Q: What does r2SCAN ΔSCF on r2SCAN+rVV10 geometries give for a C atom (in C5H13O2Si; bonded to 2 H and 2 C) of the adsorbed product of the step O-H* + Si(nPr)(OMe)3 → O-Si(nPr)(OMe)2* + MeOH on amorphous SiO2 with a surface OH density of 4.1 nm⁻² (coverage 0.69 per nm²) (remark: not checked against measurements; one small patch, and a learned potential made the glass; the surface is metastable, as it has a lower form; the product may have lower forms)?
A: The core-level C 1s binding-energy shift (relative to C bonded to 2 H and 2 C in gaseous Si(nPr)(OMe)3) is 0.28 eV, the initial-state part of the C 1s shift (relative to C bonded to 2 H and 2 C in gaseous Si(nPr)(OMe)3) is 0.79 eV and the final-state (screening) part of the C 1s shift (relative to C bonded to 2 H and 2 C in gaseous Si(nPr)(OMe)3) is -0.51 eV.